| formula | symmetry | system | method | remark | result |
|---|---|---|---|---|---|
| W4S3Se5 | P3m1 | -1.2% biaxial strain in the (0001) plane | r²SCAN+D3(BJ) | without LO-TO splitting | top zone-centre optical mode 427 cm⁻¹ |
| PbSr3Te4 | P4/mmm | - | DFT (r2SCAN) | - | length of lattice vector a 4.710 angstrom; c lattice constant 13.36 angstrom; calculated density 5.493 g/cm³; nearest-neighbor distance averaged over all atoms 3.317 angstrom |